{"compound": "a-InGaZnO (In:Ga:Zn = 4:1:1)", "system": "O atom (bonded to 3 In; 3.14 Å from the defect) at an O vacancy holding two H (charge +2; as one H on metal and a hydroxyl; the missing O was bonded to 3 In and 1 Ga; nearest metals In at 2.2 Å, In at 2.2 Å, In at 2.3 Å, Ga at 2.4 Å and In at 3.1 Å)", "method": "r2SCAN meta-GGA", "remark": "not checked against measurements; a learned potential made the glass; without the cell's charged background, about 0.2 eV higher per unit of positive charge; with the core hole its sign may differ", "initial-state O 1s core-level shift (CLS) from the mean O binding energy in the defect-free film [eV]": -0.32, "initial-state ΔBE(O 1s) vs. the same atom without the defect [eV]": 0.15}
{"compound": "gas-phase reaction PH2(vinyl) → PH2 + vinyl", "method": "a collision-limit estimate on CCSD(T)//PBE0-D3(BJ)", "remark": "not checked against measurements", "log10 of an upper bound on the high-pressure rate constant in s⁻¹ at 200 °C": -18.2, "log10 of an upper bound on the high-pressure rate constant in s⁻¹ at 300 °C": -11.8, "log10 of an upper bound on the high-pressure rate constant in s⁻¹ at 400 °C": -7.3}
{"compound": "low-density a-InGaZnO4 (ρ = 4.75 g/cm³)", "system": "Ga atom (bonded to 4 O at 1.78 to 1.86 Å), pristine structure from quench run 1", "method": "r2SCAN meta-GGA", "remark": "such values missed their lab check; a learned potential made the glass; the sign means little, as η is near 1", "⁷¹Ga NMR quadrupolar coupling parameter C_Q [MHz]": -13.5, "EFG tensor asymmetry": 0.90}
{"compound": "a-GaZnO (Ga:Zn = 1:5)", "system": "O atom (bonded to 1 Ga and 3 Zn; 2.55 Å from the defect) at interstitial H (charge +1; as a hydroxyl; nearest metals Zn at 2.4 Å, Zn at 2.6 Å, Zn at 2.6 Å, Zn at 2.6 Å and Zn at 2.7 Å)", "method": "r2SCAN meta-GGA", "remark": "not checked against measurements; a learned potential made the glass; without the cell's charged background, about 0.2 eV higher per unit of positive charge; with the core hole its sign may differ", "initial-state O 1s core-level shift (CLS) from the mean O binding energy in the defect-free film [eV]": 0.22, "initial-state ΔBE(O 1s) vs. the same atom without the defect [eV]": -0.03}
{"compound": "ruthenium aluminide", "space_group": "Pm-3m", "system": "shear displacement of 1/2[1-11] across the (110) slip plane, ε_⊥ = −3% (tension positive), energies as enthalpies at the resulting constant normal stress", "method": "PBEsol on r2SCAN geometries", "remark": "not checked against measurements", "unstable stacking-fault energy, relaxed only along the normal [mJ/m²]": 1330, "generalized stacking fault energy (GSFE) at the end of the slip path, relaxed only normal to the fault plane [mJ/m²]": 908}
{"compound": "SiO2(101) (α-cristobalite, 4.9 single silanols/nm²)", "system": "band of the O-H stretch of OH bonded to Si (one mode per cell) at the reacting site after the step O-HfCl3* + N2H4 → O-HfCl2(NHNH2)* + HCl (earlier: HfCl4 binds at O-H and loses Cl as HCl), A_cell = 1.6 nm²", "method": "rev-vdW-DF2", "remark": "not checked against measurements; the product may have lower forms", "absolute IR intensity A per cell (E-field perpendicular to the surface) [km/mol]": 5.8}
{"compound": "ScPtZn", "space_group": "Cmcm", "system": "r2SCAN structure, axes a < c < b", "method": "r2SCAN + spin-orbit coupling + Boltzmann transport with a constant mean free path", "remark": "not checked against measurements", "transverse ordinary magnetoresistance Δρ/ρ_0 (three-axis mean, B × mean free path = 100 T·nm) [%]": 1.3, "transverse ordinary magnetoresistance Δρ/ρ_0 (three-axis mean, B × mean free path = 1000 T·nm) [%]": 38, "longitudinal orbital MR (three-axis average, field × mean free path = 100 T nm) [%]": 0.41, "longitudinal orbital MR (three-axis average, field × mean free path = 1000 T nm) [%]": 13}
{"compound": "gaseous BF2I", "system": "name: difluoroiodoborane", "method": "PBE0-D3(BJ)//ωB97X-D3(BJ)", "remark": "not checked against measurements", "adiabatic electron affinity [eV]": 0.41, "VDE of the anion [eV]": 2.03}
{"compound": "c-silicon", "system": "substitutional Te dopant (Te_Si), charge +1, spin 1/2, about Td symmetry, nucleus: Si with 4 Si at 2.36 Å, 5.91 Å from the atom with the most spin, mean of 12 alike", "method": "DD-PBE0 on HSE06 geometries", "remark": "probably depends on the cell's size; sensitive to the k-mesh", "Voronoi atomic spin population ρ [electrons]": 0.003}
{"compound": "gas-phase reaction NbH3Cp2 → NbH3Cp + Cp", "method": "a collision-limit estimate on ωB97M-V//PBE0-D3(BJ) with Lindemann falloff", "remark": "not checked against measurements", "log10(k_max / s⁻¹) at 300 °C in 100 Pa N2, with k_max an upper bound on the rate constant": -19.8}
{"compound": "BaCu4As2", "space_group": "R-3m", "system": "r2SCAN-relaxed structure", "method": "PBEsol + Boltzmann transport with a constant mean free path", "remark": "the same calculation in r2SCAN missed its lab check", "Hall carrier density at 295 K from the absolute value of the average Hall coefficient [×10²² cm⁻³]": 2.95, "Hall mobility μ_H at 295 K per nanometer of mean free path [cm² V⁻¹ s⁻¹]": 0.841}
{"compound": "hydroxylated MgO(111), with 13.1 bridging OH per nm²", "system": "band of the umbrella of CH3 bonded to Si (3 modes per cell) at the reacting site after the step O-H* + SiMe3(NMe2) → O-SiMe3* + HNMe2, A_cell = 0.9 nm²", "method": "r2SCAN+rVV10", "remark": "not checked against measurements; the product may have lower forms", "absolute IR intensity A per cell (E-field perpendicular to the surface) [km/mol]": 29}